Calculated properties

Formula & Space group & Case & Theory & Remark & Result \\
\hline
BaAl2TiO6 & R-3 & - & r2SCAN & - & formation energy -3.33 eV atom⁻¹ \\
cubic Pd2CuSn & Fm-3m & - & PBEsol & - & average DOS within approximately ±0.2 eV of the Fermi level 0.384 states/eV per atom; mean Fermi velocity ⟨vF⟩ 9.130 10⁵ m/s \\
orthorhombic Mn3FeCo2Ni6 & Pmm2 & biaxially strained by -2% in the (001) plane & PBEsol & - & net spin moment 1.26 Bohr magnetons per atom \\
trigonal TlGaSSe & P3m1 & uniaxial strain ∥ [1-100]: +2.25% & rev-vdW-DF2 & - & volume 26.2 Å³/atom \\
Cs3SbF6 & R3 & - & RS-DDH & - & calculated bandgap 7.65 eV \\
hexagonal Fe2Au3Ge & P63/mmc & - & SevenNet-l3i5 (machine-learned potential) & doubtful: it relaxed to a cell whose proportions differ from the given one's by over 8% & formation energy 0.34 eV atom⁻¹ \\
monoclinic CrPd2 & P21/m & biaxially strained by -1.2% in the (001) plane & PBEsol & - & volume 13.9 Å³/atom \\
CsInBiH & P3m1 & -2% biaxial strain in the (0001) plane & BLYP & - & elastic strain energy 4.184 meV per atom; average in-plane normal stress (+ tensile, − compressive) -0.901 GPa \\
hexagonal HfScZn4 & P63mc & - & r2SCAN & - & single-crystal elastic constant C33 202.3 GPa; single-crystal elastic constant C44 67.92 GPa; Poisson's ratio (Voigt–Reuss–Hill average) 0.239; longitudinal sound velocity vl (polycrystalline) 4.873 km s⁻¹; transverse elastic wave velocity in the polycrystal 2.854 km s⁻¹; elastic-constant Debye temperature TD 371.9 K \\
tetragonal CoPtNi2Ge2 & P4mm & cell parameters taken from PdPtNi2Ge2 & PBEsol & - & average DOS within approximately ±0.2 eV of the Fermi level 0.741 states/eV per atom; spin polarization around the Fermi energy -48.82 %; maximum local spin moment 0.535 μB \\
orthorhombic TiNb6In & Amm2 & - & PBEsol & - & volume 17.7 Å³/atom \\
trigonal Eu2CN2O2 & P-3m1 & - & TM & - & average DOS within approximately ±0.2 eV of the Fermi level 1.188 states/eV per atom; spin polarization around the Fermi energy 100 %; maximum local spin moment 5.945 μB \\
rhombohedral Cs2Rb2HgSb2 & R-3m & biaxially strained by +2% in the (0001) plane, cell otherwise fixed & RS-DDH & - & calculated bandgap 1.54 eV \\
trigonal Ca2Al2S5 & P-3m1 & cell parameters taken from Ca2Al2Se5 & HLE16 & - & calculated Eg^dir 1.847 eV \\
tetragonal RuNi2Pt2Pd & P4/mmm & - & HSEsol & - & net spin moment 0.54 Bohr magnetons per atom \\
cubic ZrPdCuIn & F-43m & cell parameters taken from TiPdCuIn & HSE06 & - & calculated bandgap 0.00 eV \\
trigonal Fe2Ni & P-3m1 & - & PBEsol & - & volume 11.1 Å³/atom \\
FeCo3Ni & P21/m & - & PBEsol & - & formation energy 0.01 eV atom⁻¹ \\
tetragonal WCo3Ni4 & I4/mmm & - & PBEsol & - & volume 10.9 Å³/atom \\
rhombohedral V2CrMn3 & R-3m & - & HSE12s & without LO-TO splitting & highest optical phonon frequency at Γ 431 cm-1 \\
V7Ru & I4/mmm & -3% uniaxial strain along [001] & PBEsol+DMFT & - & largest local d moment surviving at long times in the paramagnet 0.277 μB; largest instantaneous d-electron local moment 1.904 μB; mass enhancement factor 1.270 \\
tetragonal ZrNb2Mn & P4/mmm & uniaxial strain ∥ [110]: +4.5% & r2SCAN & doubtful & unit-cell parameter c 7.223 angstrom \\
orthorhombic Ti3In5 & Pmmm & - & PET-OMat-S (machine-learned potential) & - & formation energy -0.10 eV atom⁻¹ \\
rhombohedral PbZn4S3Se2 & R3m & - & r2SCAN & - & volume 23.4 Å³/atom \\